First-principles data

Crystal; Space group; System; Functional; Remark; Work function [eV]
(100) AuCu₅ surface; Cmmm, orthorhombic; d_slab = 3.7 Å; r2SCAN meta-GGA; doubtful; 4.80
LiLaGe2; Pnma; (001) surface, 21.5 Å film; r2SCAN meta-GGA; -; 3.40
(110) FeRh₅Ga₄ surface; P4/mmm, tetragonal; d_slab = 8.4 Å; HSE06 hybrid DFT; -; 4.80
Mg₆La₂Ge₃; -; film with its surfaces parallel to the (101̄0) planes, thickness ≈ 7 Å, indices referred to the ordered cell, Si substituted for the outermost Ge; optB86b-vdW; -; 3.86
Ti3TaAl2C2; P3m1; (11-20) surface, 6.1 Å film; DFT (PBEsol); -; 3.44
NiCuS₄; -; Cl_S (site 2 of 2) in a sheet, sublattice concentration 1/24; HSE12; -; 5.50
YHf2Zr3N6; C2/m; (100) surface, 20.6 Å film; r2SCAN meta-GGA; -; 2.19
Y₃Si; -; film with its surfaces parallel to the (010) planes, thickness ≈ 14 Å, Lu substituted for the outermost Y; rev-vdW-DF2; -; 3.01